| Formula | Space group | Case | Method | Remark | Result |
|---|---|---|---|---|---|
| monoclinic CaPdAgSn2 | C2, No. 5 | - | MS-PBEl | doubtful: it includes the strain energy of another functional's geometry | ΔHf -0.54 eV per atom |
| triclinic C4H8N2O2Se | P-1, No. 2 | - | DSH | - | calculated electronic band gap 4.98 eV |
| MoTaS2Se2 | P-6m2 | -0.8% biaxial strain in the (0001) plane | r2SCAN+rVV10 | - | density of states within about 0.2 eV of the Fermi energy 0.456 states/eV per atom |
| C6H18B3Cl6N3Ge3 | R3c | - | rVV10 | - | ΔHf -0.53 eV per atom |
| tetragonal manganese aluminum (MnAl) | P4/mmm, No. 123 | 120° magnetic spiral | HSE06 | doubtful | energy relative to the ferromagnetically initialized state 93.94 meV per Mn atom |
| trigonal ordered ReSnS3.5Se0.5 | P3m1, No. 156 | - | TM | - | net magnetization 0.15 μB/atom |
| rhombohedral In5Ga2As7 | R3m, No. 160 | - | PBEsol | - | ΔHf -0.21 eV per atom |
| Mn2CuGa | F-43m | - | PET-OMat-S (machine-learned potential) | - | volume 12.8 Å³ per atom |
| RhCo3Ni2Cu6 | I4/mmm | - | MACE-MPA-0 (machine-learned potential) | - | arithmetic mean of the Voigt and Reuss shear moduli 65.61 GPa; VRH-averaged elastic modulus E 173.3 GPa; single-crystal elastic constant C11 215.2 GPa; single-crystal elastic constant C12 155.1 GPa; single-crystal elastic constant C13 131.1 GPa; single-crystal elastic constant C33 191.6 GPa |
| SbIn3S4Te2 | Cm | - | PET-MAD-S 1.6 (machine-learned potential) | - | ΔHf -0.50 eV per atom |
| trigonal LiAcFeH6 | P3m1, No. 156 | -0.5% axial strain in the [0001] direction | PBEsol | doubtful | hole effective mass mh* harmonically averaged over directions 6.123 mₑ |
| rhombohedral Al4V3C6 | R-3m, No. 166 | - | OFR2 | - | density of states within about 0.4 eV of the Fermi energy 0.361 states/eV per atom |